Calculations on MnVP$_2$O$_7$ (C2, No. 5) with r2SCAN+U shifted to the HSE06 gap yield a refractive index at 589 nm at 22° to the c axis of 1.72, a principal refractive index at 589 nm (34° from a) of 1.74 and a refractive index at 589 nm for light polarized along b of 1.76.

With r2SCAN+U shifted to the HSE06 gap, we obtain for Rb$_3$BaMn$_2$F$_9$ (P$\bar{3}$m1, No. 164) a n$_{⊥c}$ (λ = 589 nm) of 1.48 and a refractive index at 589 nm for light polarized along c of 1.49.

With r2SCAN+rVV10 shifted to the HSE06 gap, we obtain for C7H7Br2N (P21/c) a refractive index at 589 nm at 3° to the c axis of 1.74, a refractive index at 589 nm for light polarized along b of 1.86 and a refractive index at 589 nm nearly parallel to a* of 2.02.

Calculations on Cs2NaLuAs2 (Ibam) with r2SCAN+rVV10 shifted to the HSE06 gap yield a n$_a$(589 nm) of 2.64, a refractive index at 589 nm for light polarized along b of 2.72 and a refractive index at 589 nm for light polarized along c of 2.94.

Calculations on Tl$_2$PuF$_6$ (P4$_2$/mnm, No. 136) with r2SCAN shifted to the HSE06 gap yield a n$_{⊥c}$ (λ = 589 nm) of 1.62 and a refractive index at 589 nm for light polarized along c of 1.65.

With r2SCAN+rVV10 shifted to the HSE06 gap, we obtain for Cs$_4$NpCl$_7$ (C2/m, No. 12) a refractive index for 589 nm light polarised at an angle of 23° to the b-axis of 1.61, a principal refractive index at 589 nm (54° from a) of 1.62 and a refractive index at 589 nm at 26° to the c axis of 1.64.

Calculations on SrAu$_2$P$_4$ (Fddd, No. 70) with r2SCAN shifted to the HSE06 gap yield a n$_a$(589 nm) of 4.11, a refractive index at 589 nm for light polarized along b of 4.83 and a refractive index at 589 nm for light polarized along c of 3.79.

Calculations on TlPb2Br5 (I4/mcm) with r2SCAN+rVV10 shifted to the HSE06 gap yield a n$_{⊥c}$ (λ = 589 nm) of 2.52 and a refractive index at 589 nm for light polarized along c of 2.45.

With r2SCAN+U+rVV10 shifted to the HSE06 gap, we obtain for CsCeCo$_2$Cl$_8$ (R$\bar{3}$, No. 148) a n$_{⊥c}$ (λ = 589 nm) of 1.67 and a refractive index at 589 nm for light polarized along c of 1.69.

With r2SCAN+rVV10 shifted to the HSE06 gap, we obtain for C4H10CdN6OS2 (P2/c) a refractive index at 589 nm for light polarized along b of 1.68, a refractive index at 589 nm at 3° to the c axis of 1.83 and a refractive index at 589 nm nearly parallel to a* of 1.90.

With r2SCAN+U+rVV10 shifted to the HSE06 gap, we obtain for MgNiF6 (R-3m) a n$_{⊥c}$ (λ = 589 nm) of 1.65 and a refractive index at 589 nm for light polarized along c of 1.79.

With r2SCAN+U shifted to the HSE06 gap, we obtain for Mn$_3$O$_4$F$_2$ (Cm, No. 8) a refractive index n for 589 nm light polarised almost normal to the a–b plane of 2.57, a refractive index at 589 nm for light polarized along b of 2.60 and a principal refractive index at 589 nm (3° from a) of 2.88.